Calculated properties

| Formula | Case | Method | Remark | Harmonic frequency [cm⁻¹] |
|---|---|---|---|---|
| OH-terminated α-cristobalite SiO2(101) with 4.9 single Si-OH groups per nm² | band of the Si-O stretch of O bonded to Hf and Si (mixed with the Hf-O stretch of O bonded to Hf and Si; one mode per cell) at the reacting site after the step O-HfBr3* + H2S → O-HfBr2(SH)* + HBr (earlier: HfBr4 binds at O-H and loses Br as HBr), simulation cell of 1.6 nm² | DFT-PBEsol | such values missed their lab check in r2SCAN+rVV10; the product may have lower forms | 1005 |